monoclinic HfO₂, Ba substituting for Hf next to W substituting for Hf, charge +1, spin 1/2, about C1 symmetry, nucleus: Hf with 7 O at 1.97 to 2.62 Å, 2.25 Å from the atom with the most spin
functional: hybrid DFT (HSE06)
remark: a lower, rearranged state exists; the isotropic part lacks core polarization
isotropic hyperfine coupling constant of ¹⁷⁷Hf: -23.4 MHz
dipolar ¹⁷⁷Hf hyperfine coupling constant T (A∥ = a_iso + 2T): 0.53 MHz